At the r2SCAN+rVV10 level, Ta3Sb4 in C2/m shows a cell volume per atom of 22 A^3/atom. At the r2SCAN+U level, Ni2CoO3 in P63/mmc shows a cell volume per atom of 9 A^3/atom. At the r2SCAN+rVV10 level, Y2TaS5 in Pnma shows a cell volume per atom of 20 A^3/atom. At the r2SCAN+rVV10 level, AgAuO·H2O in P21 shows a cell volume per atom of 12 A^3/atom. According to r²SCAN, LiBe3BO5 in P21 has a cell volume per atom of 7 A^3/atom. At the r²SCAN level, CoMnO4 in I41md shows a cell volume per atom of 9 A^3/atom. According to r²SCAN, YMo4Fe8 in I4/mmm has a cell volume per atom of 14 A^3/atom. At the r2SCAN+rVV10 level, GeTeSe in I41/a shows a cell volume per atom of 37 A^3/atom.